Computed values

## thermal ALD process for Mo<sub>3</sub>Si with MoOCl<sub>4</sub> as the first precursor and Si<sub>3</sub>H<sub>8</sub> as the second reactant on Si-terminated Mo<sub>3</sub>Si(110), doses: 10 Pa for 2 s then 100 Pa for 10 s, with 5 s purges
a mean-field microkinetic model on r2SCAN+rVV10//rev-vdW-DF2 (worse than guessing on published processes) results
remark: this model missed its lab check; some by-products' volatility is assumed; saturation is unsure, as dense layers rebuild the surface; no growth of Mo3Si, with solid SiO2 favoured; that may be false, as this functional puts deposition too far uphill
net Mo GPC at 100 °C: 0.00 atoms/nm²
net Si GPC at 100 °C: 0.00 atoms/nm²

## thermal ALD of Mo on Mo(321) from MoCl5, then H2, doses: 10 Pa for 2 s then 100 Pa for 10 s, with 5 s purges
a mean-field microkinetic model on optB88-vdW//rev-vdW-DF2 (worse than guessing on published processes) results
remark: this model missed its lab check; depends on steps whose barriers are unknown; every site acts as a step edge in the model; no growth of Mo; that may be false, as this functional puts deposition too far uphill
net Mo GPC at 400 °C: -0.055 atoms/nm²